Simulation summary

When HfO2 in the tetragonal P42/nmc structure with Y replacing 6.25% of the cations, charge-balanced by vacancies on 1.56% of the O sites (Hf30Y2O63 SQS supercell, one configuration, matched to the polar phase's (001) plane at -3% biaxial strain, own lowest-energy orientation) is calculated with HSE06 on r²SCAN+rVV10 geometries (remark: not checked against measurements), the highest occupied level relative to that of the polar Pca2_1 film, aligned at the anions is -0.06 eV and the conduction band minimum relative to that of the polar Pca21 film (aligned at the anions) is 0.77 eV.

When HfO2 in the tetragonal P42/nmc structure with Sc replacing 6.25% of the cations, charge-balanced by vacancies on 1.56% of the O sites (Hf30Sc2O63 SQS supercell, one configuration, matched to the polar phase's (111) plane at -3% biaxial strain, own lowest-energy orientation) is calculated with HSE06 on r²SCAN+rVV10 geometries (remark: not checked against measurements; the tetragonal cell is distorted, and is tetragonal only on average), the highest occupied level relative to that of the polar Pca2_1 film, aligned at the anions is -0.12 eV and the conduction band minimum relative to that of the polar Pca21 film (aligned at the anions) is 0.43 eV.

When polar Pca2₁ orthorhombic ZrO2 (epitaxial constraint: polar phase (101), biaxial strain 0%, orientation chosen by lowest energy for this phase) is calculated with HSE06 on r²SCAN+rVV10 geometries (remark: not checked against measurements), the highest occupied level relative to that of the polar Pca2_1 film, aligned at the anions is 0.00 eV and the conduction band minimum relative to that of the polar Pca21 film (aligned at the anions) is 0.00 eV.

When Sn-doped polar orthorhombic ZrO2 (Pca2₁) with Sn on 6.25% of cation sites (Zr30Sn2O64 SQS supercell, one configuration, matched to the polar phase's (111) plane at 0% biaxial strain, own lowest-energy orientation) is calculated with HSE06 on r²SCAN+rVV10 geometries (remark: not checked against measurements), the highest occupied level relative to that of the polar Pca2_1 film, aligned at the anions is 0.00 eV and the conduction band minimum relative to that of the polar Pca21 film (aligned at the anions) is 0.00 eV.

We ran HSE06 on r²SCAN+rVV10 geometries on monoclinic Hf0.5Zr0.5O2, space group P21/c, doped with barium (3.12% of cation sites) and containing 1.56% compensating oxygen vacancies (Zr16Hf15BaO63 SQS supercell, one configuration, matched to the polar phase's (001) plane at -2% biaxial strain, own lowest-energy orientation) (remark: not checked against measurements) and found that its highest occupied level relative to that of the polar Pca2_1 film, aligned at the anions is -0.02 eV and its conduction band minimum relative to that of the polar Pca21 film (aligned at the anions) is -0.14 eV.

When HfO2 in the tetragonal P42/nmc structure with Gd replacing 6.25% of the cations, charge-balanced by vacancies on 1.56% of the O sites (Hf30Gd2O63 SQS supercell, one configuration, matched to the polar phase's (111) plane at 0% biaxial strain, own lowest-energy orientation) is calculated with HSE06 on r²SCAN+rVV10 geometries (remark: not checked against measurements; the tetragonal cell is distorted, and is tetragonal only on average; 4f levels left out), the highest occupied level relative to that of the polar Pca2_1 film, aligned at the anions is -0.08 eV and the conduction band minimum relative to that of the polar Pca21 film (aligned at the anions) is 1.15 eV.

When polar orthorhombic (Pca21) Hf0.5Zr0.5O2 with Ca on 6.25% of the cation sites and compensating vacancies on 3.12% of the O sites (clamped to the polar phase's (001) plane at 0% biaxial strain, in its own lowest orientation, one quasi-random Hf15Zr15Ca2O62 cell) is calculated with HSE06 on r²SCAN+rVV10 geometries (remark: not checked against measurements), the highest occupied level relative to that of the polar Pca2_1 film, aligned at the anions is 0.00 eV and the conduction band minimum relative to that of the polar Pca21 film (aligned at the anions) is 0.00 eV.

When ZrO2 (polar orthorhombic Pca2₁) doped with Ga on 6.25% of the cation sublattice and charge-balanced by vacancies on 1.56% of O sites (Zr30Ga2O63 SQS supercell, one configuration, matched to the polar phase's (001) plane at -2% biaxial strain, own lowest-energy orientation) is calculated with HSE06 on r²SCAN+rVV10 geometries (remark: not checked against measurements), the highest occupied level relative to that of the polar Pca2_1 film, aligned at the anions is -0.08 eV and the conduction band minimum relative to that of the polar Pca21 film (aligned at the anions) is -0.19 eV.

When Hf0.5Zr0.5O2 in the tetragonal P42/nmc structure with Er replacing 6.25% of the cations, charge-balanced by vacancies on 1.56% of the O sites (Hf15Zr15Er2O63 SQS supercell, one configuration, matched to the polar phase's (111) plane at +2% biaxial strain, own lowest-energy orientation) is calculated with HSE06 on r²SCAN+rVV10 geometries (remark: not checked against measurements; the tetragonal cell is distorted, and is tetragonal only on average; 4f levels left out), the highest occupied level relative to that of the polar Pca2_1 film, aligned at the anions is 0.00 eV and the conduction band minimum relative to that of the polar Pca21 film (aligned at the anions) is 0.53 eV.

We ran HSE06 on r²SCAN+rVV10 geometries on Hf0.5Zr0.5O2 (polar orthorhombic Pca2₁) doped with Mg on 6.25% of the cation sublattice and charge-balanced by vacancies on 3.12% of O sites (Hf15Zr15Mg2O62 SQS supercell, one configuration, matched to the polar phase's (111) plane at +2% biaxial strain, own lowest-energy orientation) (remark: not checked against measurements) and found that its highest occupied level relative to that of the polar Pca2_1 film, aligned at the anions is 0.02 eV and its conduction band minimum relative to that of the polar Pca21 film (aligned at the anions) is 0.09 eV.